First-principles data

crystal; case; method; remark; Al 2p3/2 core-level binding energy relative to E_F (calibrated against one experimental peak) [eV]; Al 2p3/2 relative binding energy (substrate line set to zero) [eV]
uncovered (111) face of aluminum; "surface Al atom (bonded to 7 Al, and to O and C of the adsorbate; 0.3 Å above the adsorbate-free surface's top heavy atom) beside reacted CO2 (split into O (on Al) and CO (on Al)), adsorbate coverage of 0.91 per nm²"; PBEsol ΔSCF on r2SCAN+rVV10 geometries; "its lab check passed, but had no case like this; other products may be lower"; 73.33; 0.69